Simulation summary

## interstitial H near the Al2O3/As-terminated GaAs(001) interface, d = 1.0 Å into GaAs from interface #2, lower As-term. GaAs(001) face/Al2O3, CN = 1 (As) for q = +1, CN = 1 (As) for q = -1
HSE06 results
remark: one site in one model; this method missed its lab check
spacing of the (q/q−1) and (q+1/q) charge transition levels, U_eff = ε(q/q−1) − ε(q+1/q), at q = 0: -0.91 eV

## HfO2 (polar orthorhombic, No. 29) doped with Al and P on 3.12% and 3.12% of the cation sites respectively, zero pressure, one Hf30AlPO64 SQS
HSE06 results
remark: not checked against measurements; a more distorted form of the stress-free polar phase is lower
computed E_gap (counting any defect levels): 6.00 eV

## single Rh impurity atom in H-free SiOC glass with 9% C, defect charge 0, energetically preferred site of each cell, arithmetic mean over cells
r²SCAN results
remark: not checked against measurements; the glass is a bond-switching model
E_sol (ref. bulk Rh): 2.67 eV
solution energy referenced to the isolated Rh atom: -2.73 eV

## zinc-blende ZnSe (F-43m), Sn on Zn's site, net spin 0 μB at charge +2 and 1 μB at charge +1
HISS results
remark: such values missed their lab check
vertical transition energy for radiative electron capture, initial charge state +2: 0.73 eV
vertical defect-to-conduction-band transition energy, initial charge +1: 1.91 eV
vertical emission energy for radiative hole capture at charge state +1: 0.95 eV
E_abs for hole photoemission to the valence band from q = +2 (vertical): 2.13 eV